DFT results

A neutral vacant N site (Va_N) (next to 4 Al and 2 Sc) in scandium indium aluminum nitride (Sc2InAl2N5) in Imm2, #44 (50-atom cell) was studied in HSE06 (remark: doubtful), where its calculated widest gap in the density of states around E_F equals 1.274 eV.
Within SCAN+rVV10, a neutral native Ti interstitial (Ti_i) in GeHf2O8Ti in P2, #3 (36-atom cell) is found to have a calculated widest gap in the density of states around E_F of 1.844 eV and a calculated energy gap between occupied and unoccupied states of 0.512 eV.
Within PBEsol, substitutional Sc on the vanadium site (Sc_V) in F5Li3OV in P1, #1 (1 in 4) is found to have a calculated widest gap in the density of states around E_F of 1.714 eV and a calculated energy gap between occupied and unoccupied states of 0.000 eV.
A neutral Sb vacancy (10-fold site) in RbK3Au2Sb2 in Pm (32-atom cell) was studied in RS-DDH, where its calculated widest gap in the density of states around E_F equals 0.950 eV, its total spin moment m_s of the cell equals 1 Bohr magnetons and its largest on-site spin moment equals 0.025 Bohr magnetons.